Calculated properties

gaseous TaI | PBE0-D3(BJ) (remark: spin-orbit coupling is treated only roughly; a ground state's spin is unsure) | energy of the quintet relative to the triplet -20.0 kJ/mol | energy of the broken-symmetry singlet relative to the triplet 27.3 kJ/mol
gaseous Ta(NMe2) | ωB97M-V//PBE0-D3(BJ) | energy of the quintet relative to the triplet 49.2 kJ/mol | energy of the broken-symmetry singlet relative to the triplet 31.6 kJ/mol
gaseous TaMe | ωB97M(2)//PBE0-D3(BJ) | energy of the quintet relative to the triplet 29.4 kJ/mol | energy of the broken-symmetry singlet relative to the triplet 31.7 kJ/mol
gaseous IrF5 | ωB97M(2)//PBE0-D3(BJ) | energy of the quintet relative to the triplet 34.9 kJ/mol | energy of the broken-symmetry singlet relative to the triplet 27.0 kJ/mol
gaseous WF2 | ωB97M(2)//PBE0-D3(BJ) (remark: spin-orbit coupling is treated only roughly; a ground state's spin is unsure) | energy of the quintet relative to the triplet 38.1 kJ/mol | energy of the broken-symmetry singlet relative to the triplet 36.4 kJ/mol
gaseous Co(CH3N(CH3)CH2CHN(CH3)CH3)Cl2 | PW6B95-D3(BJ)//ωB97X-D3(BJ) (remark: spin-contaminated) | energy of the quintet relative to the triplet 35.6 kJ/mol
gaseous TaH | r2SCAN-D4//PBE0-D3(BJ) (remark: spin-orbit coupling is treated only roughly; a ground state's spin is unsure) | energy of the quintet relative to the triplet -12.3 kJ/mol | energy of the broken-symmetry singlet relative to the triplet 16.1 kJ/mol